compound & space group & functional & result \\
\hline
CaY2Mg & P4mm & r2SCAN & colour CIELAB (L*) 80; colour CIELAB (a*) -2; colour CIELAB (b*) 2; colour CIELAB (C*) 3 \\
triclinic Ti$_{12}$Sr$_{16}$O$_{39}$ & P1, no. 1 & r²SCAN+U & elastic constant (C44) 78.2 GPa; elastic constant (C55) 79.0 GPa; elastic constant (C66) 102 GPa; elastic constant (C14) 0.5 GPa; elastic constant (C15) -0.1 GPa; elastic constant (C16) -0.2 GPa \\
Pb(N$_3$)Br & No. 62 & r²SCAN shifted to the HSE06 gap+SOC & refractive index at 589 nm (along a) 2.35; refractive index at 589 nm (along b) 2.28; refractive index at 589 nm (along c) 2.87 \\
monoclinic PbCa$_{2}$Br$_{6}$ & C2/m, no. 12 & r²SCAN+rVV10 & electron mass (along b) 0.37 m_e; electron mass (at 5° from c) 2.6 m_e; electron mass (at 5° from the normal to the bc plane) 19 m_e \\